Computed values

V2C(111)/Sr3SiO5(101) interface by r²SCAN+rVV10 with HSE06 band edges (remark: this method failed a lab check: a barrier's change between two metals on one substrate) → n-type SBH 1.98 eV, p-type SBH 3.63 eV
FeNi3(100) on Zn3P2(001) by r²SCAN+rVV10 → shortest interfacial contact distance 2.15 angstrom, interface dipole (ID) 0.20 eV
BaZr0.25Ti0.75O3/PbHfO3 heterostructure on a (001) NdScO3 substrate by a dielectric-dependent hybrid + SOC → valence band offset ΔE_v (positive if lower in PbHfO3) -0.714 eV, theoretical bandgap of BaZr0.25Ti0.75O3 3.432 eV, theoretical bandgap of PbHfO3 3.099 eV
BaGeO3(001)/InGaAs2(001) [zincblende (100)] interface by r²SCAN+rVV10 with HSE06 band edges → valence band offset ΔE_v (positive if lower in InGaAs2) -3.76 eV, conduction band offset ΔE_c (positive if lower in InGaAs2) 1.19 eV
F-43m GaP(110) on P-1 Mg2V2O7(001) by r²SCAN+rVV10 with HSE06 band edges → valence band offset ΔE_v (positive if lower in Mg2V2O7) 3.48 eV, conduction band offset ΔE_c (positive if lower in Mg2V2O7) 1.47 eV
crystalline Sc3Hf/a-HfO2, interfacial oxygen 7 nm⁻² by r2SCAN meta-GGA (remark: a learned potential made the glass) → work function of the separated electrode 3.225 eV, unrelaxed W_sep 3.173 J m⁻²
a-B2Ge2O7 deposited on 4H-SiC by r2SCAN meta-GGA (remark: a learned potential made the glass) → density ρ of the insulating film 2.690 g/cm3, gate dielectric optical permittivity ε_opt 2.238
Sc3Os/a-ZrO2 by r2SCAN meta-GGA (remark: a learned potential made the glass; this method failed a lab check: effective work function on HfO₂) → EWF 3.562 eV
film of HfN on 3C-SiC(001) by r²SCAN with HSE06 band edges (remark: this method failed its lab check) → n-type SBH 0.32 eV, p-type SBH 1.91 eV
Ta2Co on AlGaN2(0001) by r2SCAN meta-GGA → specific interface energy γ_i 0.84 J m⁻²
NiAl(110)–FeB-type ZrSi(111) interface by r²SCAN+rVV10 → interface separation energy 2.69 J m⁻², W_ad (capped at 2γ_metal) 2.69 J m⁻², equilibrium contact angle 70 deg, interfacial distance 1.22 angstrom
GdSi2 on Ge(111) by r2SCAN meta-GGA → specific interface energy γ_i -0.24 J m⁻²